Computed values

Q: What does r²SCAN+rVV10 with HSE06 band edges give for scandium substituting for magnesium in cubic ordered Mg$_{0.75}$Cd$_{0.25}$Te (P$\bar{4}$3m, cubic) (an ordered alloy) (remark: a further charge may be stable; this method missed its lab check)?
A: The maximum stable charge state is 1 e and the minimum stable charge state is 0.00 e.

Q: What does DD-RSH-CAM give for silver substituting for yttrium in yttrium aluminum garnet (Y$_3$Al$_5$O$_{12}$) (remark: the carriers may be the host's own; a charge may not be stable; a further charge may be stable)?
A: The maximum stable charge state is 2 e.